DFT results

DFT (r2SCAN) predicts that Sc2In2AlN5 [C2/m] (+0.75% uniaxial strain along [010]) has a reciprocal of the direction-averaged inverse hole effective mass of 0.715 m0, an energy relative to the unstrained structure of 0.600 meV/atom and an applied uniaxial stress (σ > 0 for tension) of 2.497 GPa.

DFT (r2SCAN) predicts that Li2SbNbO6 [P4/m] (remark: doubtful) has a reciprocal of the direction-averaged inverse hole effective mass of 1.541 m0.